{"compound": "cubic BFe2Rh6", "space_group": "Fm-3m, cubic", "method": "r2SCAN", "shear modulus G [GPa]": 102, "Young's modulus (Y) [GPa]": 267, "Poisson's ratio σ": 0.31, "crystallographic density Dx [g/cm^3]": 10.4, "bulk modulus under hydrostatic loading [GPa]": 238, "elastic anisotropy (universal index)": 0.07}
{"compound": "orthorhombic Ni6SiZn5", "space_group": "Immm, orthorhombic", "method": "r2SCAN", "shear modulus G [GPa]": 70.8, "Young's modulus (Y) [GPa]": 187, "Poisson's ratio σ": 0.32, "crystallographic density Dx [g/cm^3]": 8.55, "bulk modulus under hydrostatic loading [GPa]": 175, "elastic anisotropy (universal index)": 1.4}
{"compound": "cubic CoGaMgNi", "space_group": "F-43m, cubic", "method": "r2SCAN", "shear modulus G [GPa]": 73.6, "Young's modulus (Y) [GPa]": 185, "Poisson's ratio σ": 0.26, "crystallographic density Dx [g/cm^3]": 6.98, "bulk modulus under hydrostatic loading [GPa]": 127, "elastic anisotropy (universal index)": 1.0}
{"compound": "Zr6FeBi2", "space_group": "P-62m", "method": "r2SCAN", "shear modulus G [GPa]": 49.7, "Young's modulus (Y) [GPa]": 128, "Poisson's ratio σ": 0.29, "crystallographic density Dx [g/cm^3]": 8.44, "bulk modulus under hydrostatic loading [GPa]": 101, "elastic anisotropy (universal index)": 0.68}
{"compound": "tetragonal As2BaPd2", "space_group": "I4/mmm, tetragonal", "method": "r2SCAN", "shear modulus G [GPa]": 35.6, "Young's modulus (Y) [GPa]": 93.3, "Poisson's ratio σ": 0.31, "crystallographic density Dx [g/cm^3]": 7.82, "bulk modulus under hydrostatic loading [GPa]": 82.3, "elastic anisotropy (universal index)": 0.14}
{"compound": "tetragonal Ca4Cu2N4Sr", "space_group": "P4/ncc, tetragonal", "method": "r2SCAN", "shear modulus G [GPa]": 35.6, "Young's modulus (Y) [GPa]": 91.8, "Poisson's ratio σ": 0.29, "crystallographic density Dx [g/cm^3]": 3.53, "bulk modulus under hydrostatic loading [GPa]": 71.6, "elastic anisotropy (universal index)": 0.32}
{"compound": "monoclinic IrLaMg3", "space_group": "P21/m, monoclinic", "method": "r2SCAN", "shear modulus G [GPa]": 20.1, "Young's modulus (Y) [GPa]": 53.4, "Poisson's ratio σ": 0.33, "crystallographic density Dx [g/cm^3]": 5.75, "bulk modulus under hydrostatic loading [GPa]": 51.4, "elastic anisotropy (universal index)": 2.2}
{"compound": "Sc2Pd3Sn2", "space_group": "R3m", "method": "r2SCAN", "shear modulus G [GPa]": 36.5, "Young's modulus (Y) [GPa]": 99.3, "Poisson's ratio σ": 0.36, "crystallographic density Dx [g/cm^3]": 8.00, "bulk modulus under hydrostatic loading [GPa]": 117, "elastic anisotropy (universal index)": 1.2}
{"compound": "tetragonal Pd2PtZn3", "space_group": "P4/mmm, tetragonal", "method": "r2SCAN", "shear modulus G [GPa]": 66.8, "Young's modulus (Y) [GPa]": 178, "Poisson's ratio σ": 0.33, "crystallographic density Dx [g/cm^3]": 11.9, "bulk modulus under hydrostatic loading [GPa]": 172, "elastic anisotropy (universal index)": 0.76}
{"compound": "Y2RhPt3Al4", "space_group": "P-4m2", "method": "r2SCAN", "shear modulus G [GPa]": 30.6, "Young's modulus (Y) [GPa]": 85.5, "Poisson's ratio σ": 0.40, "crystallographic density Dx [g/cm^3]": 8.95, "bulk modulus under hydrostatic loading [GPa]": 140, "elastic anisotropy (universal index)": 3.0}
{"compound": "tetragonal Li2NbO6Ta", "space_group": "P4mm, tetragonal", "method": "r2SCAN", "shear modulus G [GPa]": 68.5, "Young's modulus (Y) [GPa]": 176, "Poisson's ratio σ": 0.28, "crystallographic density Dx [g/cm^3]": 5.13, "bulk modulus under hydrostatic loading [GPa]": 130, "elastic anisotropy (universal index)": 1.3}
{"compound": "Tb4PtGa12", "space_group": "Im-3m", "method": "r2SCAN", "shear modulus G [GPa]": 62.8, "Young's modulus (Y) [GPa]": 153, "Poisson's ratio σ": 0.22, "crystallographic density Dx [g/cm^3]": 8.80, "bulk modulus under hydrostatic loading [GPa]": 90.0, "elastic anisotropy (universal index)": 0.00}
{"compound": "rhombohedral ZrSe2 (zirconium diselenide)", "space_group": "R-3m, rhombohedral", "experimental value": "ZrSe2 (P-3m1): density = 5.47 g/cm³", "method": "r²SCAN+rVV10", "shear modulus G [GPa]": 16.7, "Young's modulus (Y) [GPa]": 42.8, "Poisson's ratio σ": 0.28, "crystallographic density Dx [g/cm^3]": 5.23, "bulk modulus under hydrostatic loading [GPa]": 26.6, "elastic anisotropy (universal index)": 11}
{"compound": "orthorhombic AsCaMgPSr", "space_group": "Cmc21, orthorhombic", "method": "r²SCAN+rVV10", "shear modulus G [GPa]": 34.6, "Young's modulus (Y) [GPa]": 83.9, "Poisson's ratio σ": 0.21, "crystallographic density Dx [g/cm^3]": 3.39, "bulk modulus under hydrostatic loading [GPa]": 47.0, "elastic anisotropy (universal index)": 0.41}
{"compound": "rhombohedral ZnInGaO4 (indium gallium zinc oxide)", "space_group": "R3m, rhombohedral", "experimental value": "ZnInGaO4 (R-3m): density = 6.1 g/cm³ (single crystal, epitaxial film, X-ray reflectivity)", "method": "r2SCAN", "shear modulus G [GPa]": 63.5, "Young's modulus (Y) [GPa]": 170, "Poisson's ratio σ": 0.34, "crystallographic density Dx [g/cm^3]": 6.39, "bulk modulus under hydrostatic loading [GPa]": 181, "elastic anisotropy (universal index)": 0.12}
{"compound": "monoclinic LaPS4", "space_group": "P21/m, monoclinic", "method": "r²SCAN+rVV10", "shear modulus G [GPa]": 10.7, "Young's modulus (Y) [GPa]": 27.9, "Poisson's ratio σ": 0.30, "crystallographic density Dx [g/cm^3]": 3.29, "bulk modulus under hydrostatic loading [GPa]": 18.4, "elastic anisotropy (universal index)": 2.6}